Simulation summary

Calculations on Ta on Ga's site in InGaZnO4 [P2/m] (Ga and Zn ordered in rows, charge +2, atom: Ga with 4 O at 1.85 to 1.91 Å, 3.3 Å from the defect) with r2SCAN ΔSCF (remark: such values missed their lab check, which had only other elements) yield a core-level Ga 2p binding-energy shift (relative to the perfect crystal) of 0.95 eV, an initial-state part of the Ga 2p shift (relative to the perfect crystal) of 0.96 eV and a final-state (screening) part of the Ga 2p shift (relative to the perfect crystal) of -0.01 eV.